DFT results

ordered Hf0.5Zr0.5O2 (Pc), (C_O + Al_Hf) complex, ordered alloy, lowest-energy configuration for each charge state
functional: DD-r2SCAN
remark: the pair may not be bound; not checked against measurements
P_min (q = -3, E_F at VBM), lowest principal value of the elastic dipole tensor P_ij (P > 0 for expansion): 2.9 eV
middle eigenvalue of the elastic dipole tensor, charge state -3, E_F at the valence band maximum (positive for lattice expansion): 11.2 eV
P_1 in the -3 charge state for E_F = E_v (elastic dipole principal values ordered P_1 ≥ P_2 ≥ P_3, positive for dilatation of the crystal): 20.1 eV

wurtzite AlN, Ti_Al, most stable geometry for each charge state
functional: HSE06 hybrid DFT
remark: not checked against measurements
P_min (q = +1, E_F at VBM), lowest principal value of the elastic dipole tensor P_ij (P > 0 for expansion): 1.3 eV
middle eigenvalue of the elastic dipole tensor, charge state +1, E_F at the valence band maximum (positive for lattice expansion): 1.3 eV
P_1 in the +1 charge state for E_F = E_v (elastic dipole principal values ordered P_1 ≥ P_2 ≥ P_3, positive for dilatation of the crystal): 7.3 eV

alpha-MoSi2, Ni_Mo
functional: GGA-PBEsol
remark: not checked against measurements
lowest eigenvalue of the elastic dipole tensor (positive for lattice expansion): -4.6 eV
intermediate eigenvalue of the elastic dipole tensor (positive for lattice expansion): -2.4 eV
largest principal value of the elastic dipole tensor (positive for lattice expansion): -2.4 eV

WC-type TaN, S_N
functional: RPBE
remark: not checked against measurements
lowest eigenvalue of the elastic dipole tensor (positive for lattice expansion): 18.0 eV
intermediate eigenvalue of the elastic dipole tensor (positive for lattice expansion): 18.0 eV
largest principal value of the elastic dipole tensor (positive for lattice expansion): 19.6 eV

ZrSiO4 (I41/amd), vacancy of Zr next to interstitial H, in its lowest form at each charge
functional: r2SCAN meta-GGA
remark: not checked against measurements
P_min (q = -3, E_F at VBM), lowest principal value of the elastic dipole tensor P_ij (P > 0 for expansion): 8.9 eV
middle eigenvalue of the elastic dipole tensor, charge state -3, E_F at the valence band maximum (positive for lattice expansion): 10.9 eV
P_1 in the -3 charge state for E_F = E_v (elastic dipole principal values ordered P_1 ≥ P_2 ≥ P_3, positive for dilatation of the crystal): 20.7 eV

ZnGaInO4 (P2/m), (V_O + Li_Zn) complex, cations ordered, energetically most favourable configuration at each charge
functional: HSE06 hybrid DFT
remark: not checked against measurements
P_min (q = -1, E_F at VBM), lowest principal value of the elastic dipole tensor P_ij (P > 0 for expansion): -5.0 eV
middle eigenvalue of the elastic dipole tensor, charge state -1, E_F at the valence band maximum (positive for lattice expansion): -4.2 eV
P_1 in the -1 charge state for E_F = E_v (elastic dipole principal values ordered P_1 ≥ P_2 ≥ P_3, positive for dilatation of the crystal): -1.5 eV

C (Fd-3m), Nb_C, most stable geometry for each charge state
functional: r2SCAN meta-GGA
lowest eigenvalue of the elastic dipole tensor in charge state 0 (positive for lattice expansion): 40.3 eV
intermediate eigenvalue of the elastic dipole tensor in charge state 0 (positive for lattice expansion): 40.3 eV
largest principal value of the elastic dipole tensor in charge state 0 (positive for lattice expansion): 50.3 eV

bixbyite In2O3, Cl_i, at the global minimum of its migration energy profile
functional: r2SCAN meta-GGA
remark: not checked against measurements
P_min (q = -1, E_F at VBM), lowest principal value of the elastic dipole tensor P_ij (P > 0 for expansion): 13.3 eV
middle eigenvalue of the elastic dipole tensor, charge state -1, E_F at the valence band maximum (positive for lattice expansion): 29.2 eV
P_1 in the -1 charge state for E_F = E_v (elastic dipole principal values ordered P_1 ≥ P_2 ≥ P_3, positive for dilatation of the crystal): 29.2 eV

monoclinic ZrO2 (P21/c), Mn on Zr's site, in its lowest form at each charge
functional: HSE06 hybrid DFT
remark: the supercell may bias an open shell's anisotropy; not checked against measurements
P_min (q = -2, E_F at VBM), lowest principal value of the elastic dipole tensor P_ij (P > 0 for expansion): -0.6 eV
middle eigenvalue of the elastic dipole tensor, charge state -2, E_F at the valence band maximum (positive for lattice expansion): 2.7 eV
P_1 in the -2 charge state for E_F = E_v (elastic dipole principal values ordered P_1 ≥ P_2 ≥ P_3, positive for dilatation of the crystal): 9.7 eV

theta-Al2Cu, Ni_Al
functional: GGA-PBEsol
remark: not checked against measurements
lowest eigenvalue of the elastic dipole tensor (positive for lattice expansion): -7.8 eV
intermediate eigenvalue of the elastic dipole tensor (positive for lattice expansion): -5.3 eV
largest principal value of the elastic dipole tensor (positive for lattice expansion): -1.9 eV

HfSiO4 (I41/amd), (V_O + V_Hf) complex, most stable geometry for each charge state
functional: r2SCAN meta-GGA
remark: not checked against measurements
P_min (q = -2, E_F at VBM), lowest principal value of the elastic dipole tensor P_ij (P > 0 for expansion): 7.6 eV
middle eigenvalue of the elastic dipole tensor, charge state -2, E_F at the valence band maximum (positive for lattice expansion): 10.8 eV
P_1 in the -2 charge state for E_F = E_v (elastic dipole principal values ordered P_1 ≥ P_2 ≥ P_3, positive for dilatation of the crystal): 23.6 eV

L12 Al3Sc (Pm-3m), W on Al's site
functional: r2SCAN meta-GGA
remark: not checked against measurements
lowest eigenvalue of the elastic dipole tensor (positive for lattice expansion): -0.3 eV
intermediate eigenvalue of the elastic dipole tensor (positive for lattice expansion): -0.3 eV
largest principal value of the elastic dipole tensor (positive for lattice expansion): 4.8 eV